dangling bond on a Ge atom back-bonded to three O atoms near the interface between nitrided GeO2 and Ge(001), 5.1 Å into the amorphous GeO2 from interface 1, total charge 0, reaction: Ge• + H2O → Ge-OH + H / r2SCAN+rVV10 + transition-state theory with a kT/h prefactor (remark: one path at one site in one model; the released atom ends up bonded, not free; not checked against measurements) / log10 of the zero-point-corrected forward rate per second (at 125 °C) -4.8 / log10 of the zero-point-corrected forward rate per second (at 400 °C) 2.7 / log10 of the zero-point-corrected reverse rate per second (at 125 °C) -5.0 / log10 of the zero-point-corrected reverse rate per second (at 400 °C) 2.5
O vacancy near the interface of SiO2 on Si0.5Ge0.5(001) strained to Si, 0.9 Å into the Si0.5Ge0.5 from interface 1, total charge 0, reaction: Si-Si + H2O → Si-OH + H-Si / r2SCAN + transition-state theory with a kT/h prefactor (remark: one path at one site in one model; the bonds that change differ from those named; the reactants have a lower arrangement; not checked against measurements) / log10 of the zero-point-corrected forward rate per second (at 125 °C) 9.6 / log10 of the zero-point-corrected forward rate per second (at 400 °C) 11.2
oxygen vacancy near the a-La2O3/a-SiO2 interface, 1.2 Å into the amorphous SiO2 from interface 1, total charge 0, reaction: Si-Si + HF → Si-F + H-Si / RPBE + transition-state theory with a kT/h prefactor (remark: one path at one site in one model; may include a change elsewhere in the stack; not checked against measurements) / log10 of the zero-point-corrected forward rate per second (at 125 °C) -3.4 / log10 of the zero-point-corrected forward rate per second (at 400 °C) 3.5
regular Hf-O bond near the interface of HfO2-covered Si(001), 1.7 Å into the amorphous HfO2 from interface 1, the upper (001) face of Si against HfO2, total charge 0, reaction: among the atoms of Hf-O + H2O, a step that breaks Si-O, Hf-O and O-H and forms Si-O, Si-O and O-H / RPBE + transition-state theory with a kT/h prefactor (remark: one path at one site in one model; a more direct path may be much lower; more than one step, with one saddle converged; not checked against measurements) / log10 of the zero-point-corrected forward rate per second (at 125 °C) -5.4 / log10 of the zero-point-corrected forward rate per second (at 400 °C) 2.3